First-principles data

We ran DFT-LDA on Ti2Au2AlIn (P-4m2) and found that its modulus of rigidity (Hill average) is 55.64 GPa, its aggregate Young's modulus Y (VRH) is 146.8 GPa, its single-crystal elastic constant C11 is 218.6 GPa, its single-crystal elastic constant C12 is 79.98 GPa and its single-crystal elastic constant C13 is 108.3 GPa.
When Hf2MoGe2 (P4/mbm) is calculated with PET-OMat-S (machine-learned potential), the modulus of rigidity (Hill average) is 95.55 GPa, the aggregate Young's modulus Y (VRH) is 238.2 GPa, the single-crystal elastic constant C11 is 279.7 GPa, the single-crystal elastic constant C12 is 127.0 GPa, the single-crystal elastic constant C13 is 92.58 GPa and the single-crystal elastic constant C33 is 236.9 GPa.
We ran PET-OMat-S (machine-learned potential) on FePTe (P21/c) and found that its modulus of rigidity (Hill average) is 101.1 GPa, its aggregate Young's modulus Y (VRH) is 242.7 GPa, its Poisson's ratio from the Hill-averaged bulk and shear moduli is 0.201, its longitudinal sound velocity vl (polycrystalline) is 6.167 km s⁻¹, its polycrystalline shear wave velocity is 3.773 km s⁻¹ and its θD from the mean sound velocity is 485.0 K.
We ran PET-OMat-S (machine-learned potential) on MoPd7Pt (Imm2) and found that its modulus of rigidity (Hill average) is 73.22 GPa, its aggregate Young's modulus Y (VRH) is 194.5 GPa, its Poisson's ratio from the Hill-averaged bulk and shear moduli is 0.328, its longitudinal sound velocity vl (polycrystalline) is 4.774 km s⁻¹, its polycrystalline shear wave velocity is 2.414 km s⁻¹ and its θD from the mean sound velocity is 325.2 K.